the gas-phase dissociative ionization e⁻ + SiMe(vinyl) → SiMe + C2H3⁺ + 2 e⁻ / r²SCAN-D4//ωB97X-D3(BJ) (remark: not checked against measurements) / thermochemical threshold Eth(0 K): 12.14 eV